{"compound": "P3O2I7", "space_group": "P1, triclinic", "method": "optB86b-vdW", "calculated minimum direct band gap [eV]": 1.22}
{"compound": "Rb3BiF6", "space_group": "R-3", "method": "HSE06", "calculated minimum direct band gap [eV]": 6.24}
{"compound": "Al2ZnSb2Te", "space_group": "Cm, monoclinic", "method": "HSEsol", "calculated minimum direct band gap [eV]": 1.44, "D_calc [g/cm³]": 4.75}
{"compound": "Rb4Fe2O3 (rubidium iron oxide)", "space_group": "C2/m, monoclinic", "method": "r²SCAN", "calculated minimum direct band gap [eV]": 1.42}
{"compound": "CsCuSe (cesium copper selenide)", "space_group": "Cmcm, orthorhombic", "method": "HSE06", "calculated minimum direct band gap [eV]": 2.67}
{"compound": "iron(IV) fluoride (FeF4)", "space_group": "P-1, triclinic", "method": "PBE", "calculated minimum direct band gap [eV]": 1.06}
{"compound": "ZrSiO4", "space_group": "R-3m", "method": "HSE06", "calculated minimum direct band gap [eV]": 6.30}
{"compound": "Cs2MnCl6", "space_group": "Fm-3m", "method": "r²SCAN+U", "calculated minimum direct band gap [eV]": 1.32}